Formula & Space group & Case & Theory & Remark & Vibrational frequency below which modes carry 50% of the phonon heat flux [THz] & Cutoff phonon mean free path for 50% accumulation of κ$_{lat}$ [nm] \\
\hline
monoclinic Ga$_2$O$_3$ & - & S substituting for O, threefold-coordinated O site with two octahedral Ga neighbors, charge state +2, S relaxed off-site, no free-carrier scattering, 1×10²⁰ defects/cm³, 300 K, relaxation-time approximation & r2SCAN + T-matrix and Boltzmann transport & this method missed its lab check on dopants that give free carriers; the defect's scattering is probably a little low & 2.0 & 88 \\
zinc-blende ZnSe & F-43m & B on Se's site, charge -1, 2 unpaired electrons, no free-carrier scattering, 1e20 defects/cm³, 300 K, relaxation-time approximation & r2SCAN + T-matrix and Boltzmann transport & this method missed its lab check on dopants that give free carriers; the defect's scattering is probably a little low; leaves out scattering by the defect's spin or reorientation & 1.3 & 140 \\
zinc-blende BP & F$\bar{4}$3m, cubic & H substituting for P, defect charge +2, H in a relaxed off-site position, scattering by free carriers excluded, 1e20 defects per cm³, at 300 K within the RTA & HSE06 (partly with r2SCAN force constants) + T-matrix and Boltzmann transport & the same calculation in r2SCAN missed its lab check on dopants that give free carriers; from a small supercell, whose images affect the defect strongly & 2.8 & 720 \\
β-Si$_3$N$_4$ & - & As substituting for Si, RTA at 300 K, 1×10²⁰ cm⁻³ defects in the -3 charge state, As displaced on relaxation into an interstitial–vacancy-like pair, without phonon–carrier scattering & PBEsol (partly with r2SCAN force constants) + T-matrix and Boltzmann transport & the same calculation in r2SCAN missed its lab check on dopants that give free carriers; the defect's scattering is probably a little low; this method makes the pure crystal's conductivity far too high & 3.0 & 69 \\